amorphous HfO<sub>2</sub> surface with 6.7 F atoms per nm², MoCl5 adsorbed on a full inhibitor layer of butanethiol (bound by BuSH + F* → C4H9S* + HF; 4.2 per nm²), 1.19 nm² supercell by optB88-vdW//r2SCAN+rVV10 (remark: not checked against measurements; one patch of a glass that a learned potential made; the slab has a lower form) -> molecular adsorption energy (negative if bound) -0.96 eV
bare W<sub>2</sub>N(001) isostructural with tetragonal β-Mo<sub>2</sub>N, HfCl4 adsorbed on a full inhibitor layer of (dimethylamino)trimethylsilane (bound by SiMe3(NMe2) → SiC5H14N* + ½ H2; 2.0 per nm²), less one molecule per cell,, 1.46 nm² supercell by optB88-vdW//r2SCAN+rVV10 (remark: not checked against measurements; its electronic state is in doubt; the slab has a lower form) -> molecular adsorption energy (negative if bound) -3.14 eV
Cu (111), bare, dimethylbis(methylcyclopentadienyl)hafnium adsorbed on a full inhibitor layer of aniline (bound by aniline → C6H6N* + ½ H2; 5.4 per nm²), less one molecule per cell,, 1.48 nm² supercell by optB88-vdW//r2SCAN+rVV10 (remark: not checked against measurements) -> molecular adsorption energy (negative if bound) -0.88 eV
Mo (110), bare, (cyclopentadienyl)indium adsorbed on a full inhibitor layer of aniline (bound by aniline → C6H6N* + ½ H2; 2.6 per nm²), 1.54 nm² supercell by r2SCAN+rVV10 (remark: not checked against measurements) -> molecular adsorption energy (negative if bound) -0.57 eV